DFT results

- zero-bias junction of FE Hf0.5Zr0.5O2(001) (Pca2_1) with Ti-terminated TiN(111) on both sides, 8 cation planes thick, ordered alloy, rock-salt TiN strained to fit the film, abrupt single-domain model, polarization counted from cubic fluorite, with 1/2 N added for each outermost cation at its top interface, at the top electrode: PBEsol on r²SCAN+rVV10 geometries (remark: the same calculation in r2SCAN+rVV10 missed its lab check; a band edge is near the Fermi level in r2SCAN+rVV10, so carriers may spill into the film; electrons in the film probably pin an interface's barrier; includes any change in the interface's bonding) switching-induced shift of the electron injection barrier (P away from minus toward the electrode) 0.80 eV
- short-circuited Ru(0001)/Hf0.5Zr0.5O2(111)/Ru(0001) capacitor with a polar Pca2_1 film, 6 cation planes thick, ordered alloy, hcp Ru strained to fit the film, abrupt single-domain model, polarization counted from cubic fluorite, with Ta in place of the metal of the electrode's first plane at its top interface, at the bottom electrode: TASK on r²SCAN+rVV10 geometries (remark: the same calculation in r2SCAN+rVV10 missed its lab check; an electrode reconstructed; includes any change in the interface's bonding) switching-induced shift of the electron injection barrier (P away from minus toward the electrode) -0.30 eV